Simulation summary

| formula | case | method | remark | oxygen-17 isotropic hyperfine coupling (HFC) [MHz] | smallest-magnitude principal value of the ¹⁷O hyperfine tensor [MHz] | principal ¹⁷O hyperfine coupling constant of intermediate magnitude [MHz] | largest-magnitude ¹⁷O A-tensor principal component [MHz] |
|---|---|---|---|---|---|---|---|
| amorphous oxide with a metal composition of In:Ga:Zn = 2:1:3 | O atom (neighbours Zn at 2.00 Å (which has 4 O), In at 2.07 Å (5 O), In at 2.18 Å (6 O), In at 2.20 Å (4 O); 2.6 Å from the defect) at an O vacancy (charge +1; the missing O was bonded to 2 In and 2 Zn; nearest metals Zn at 2.0 Å, In at 2.1 Å, In at 2.4 Å, Zn at 2.8 Å and In at 3.4 Å) | LAK on r2SCAN geometries | not checked against measurements; a learned potential made the glass; it may ionize in a larger cell; this form is never the stable one in HSE06 | -63.0 | -54.1 | -54.3 | -80.6 |
| amorphous Ga-Zn-O with Ga:Zn = 1:5 | O atom (neighbours Ga at 1.83 Å (which has 3 O), Zn at 1.99 Å (4 O), Zn at 2.17 Å (5 O), Zn at 2.29 Å (5 O); 2.86 Å from the defect) at an O vacancy (charge +1; the missing O was bonded to 1 Ga and 3 Zn; nearest metals Ga at 1.5 Å, Zn at 1.9 Å, Zn at 2.2 Å, Zn at 2.3 Å and Zn at 3.4 Å) | LAK on r2SCAN geometries | not checked against measurements; a learned potential made the glass; this form is never the stable one in HSE06 | -37.9 | -24.5 | -24.9 | -64.3 |
| a-InGaZnO4 at a low density of 5.53 g/cm³ | O atom (neighbours Ga at 1.80 Å (which has 3 O), Zn at 1.98 Å (4 O), In at 2.20 Å (4 O); 2.89 Å from the defect) at an O vacancy holding one H (charge 0; as H on metal; the missing O was bonded to 1 In, 2 Ga and 1 Zn; nearest metals Ga at 1.8 Å, In at 2.5 Å, Ga at 2.6 Å, Zn at 2.6 Å and Zn at 3.3 Å) | r2SCAN | not checked against measurements; a learned potential made the glass; it may ionize in a larger cell; this form is never the stable one in HSE06 | -42.9 | -33.1 | -33.1 | -62.6 |
| amorphous In-Ga-Zn oxide (In:Ga:Zn = 2:1:2) | O atom (neighbours Ga at 2.00 Å (which has 5 O), Zn at 2.15 Å (5 O), In at 2.16 Å (4 O), In at 2.44 Å (6 O); 3.36 Å from the defect) at an O vacancy (charge +1; the missing O was bonded to 3 In and 1 Zn; nearest metals In at 2.0 Å, Zn at 2.1 Å, In at 2.2 Å, In at 2.6 Å and Zn at 3.6 Å) | HSE06 on r2SCAN geometries | not checked against measurements; a learned potential made the glass; this form is never the stable one in HSE06 | -31.7 | -23.0 | -23.2 | -49.0 |